Ru2IrGa3 (P4/mmm) by DFT (r2SCAN) -> electronic density of states at the Fermi level N(EF) 0.58 per eV per atom
Hf3GeCN (P-3m1) by DFT (r2SCAN) -> total DOS at the Fermi energy calculated with SOC 0.27 per eV per atom